1. interstitial O at the Σ5 (210)[001] symmetric tilt grain boundary in fcc Cu, one O atom per 0.14 nm² of boundary, pulled along its normal at 0 K with the lateral lattice held, 30-site bicrystal 3.6 Å across at its narrowest with boundaries 12 Å apart, strain counted from the clean bicrystal's length, tension positive: r2SCAN (remark: a rearranged structure's, as it has already given way in part) normal stress (at 21% strain) 9.6 GPa, normal stress (at 24% strain) 11.9 GPa, normal stress (at 27% strain) 13.8 GPa, normal stress (at 30% strain) 15.4 GPa